First-principles data

| Crystal | Symmetry | Case | Functional | Remark | Calculated band gap [eV] |
|---|---|---|---|---|---|
| BiMn2SrO6 | I4mm | under uniaxial strain of -3.6% in the [100] direction | HSE06 | - | 0.00 |
| Cd2HgS3 | I-4m2 | - | revPBE | - | 0.53 |
| Ta2Se5 | Cmmm | under 2 GPa | GGA-PBE | - | 0.00 |
| Al4P3As | Amm2 | - | PBE0@PBE | - | 2.64 |
| Cd2HgTe3 | P3m1 | - | PBEsol0 | - | 1.24 |
| ScAlN2 | P3m1 | on the lattice of GaAlN2 | HSE06 | - | 4.35 |
| Mo5WNb | Fmm2 | under uniaxial strain of +1.6% in the [001] direction | MS2 | - | 0.00 |
| Al2GaBAs4 | Cm | uniaxial ε_[100] = +2.4%, ε⊥ = 0 | HSE06@PBE | - | 0.91 |
| Hg6PAs | P-6m2 | at the lattice parameters of Hg6PSb | PBE+D3(BJ) | - | 0.00 |
| AsSbSTe2 | - | 2D form, under an in-plane biaxial strain of +0.8% | HSE06+D3(BJ) | - | 1.25 |
| ZrBa2GeO6 | I4/mmm | at the lattice parameters of Ba2ZrPbO6 | HSE06@PBE | - | 4.09 |
| MoW3Se8 | P-6m2 | under uniaxial strain of +3% in the [11-20] direction | HSE06@PBE | doubtful: the k-points may have missed a band edge, or a crossing of bands | 1.31 |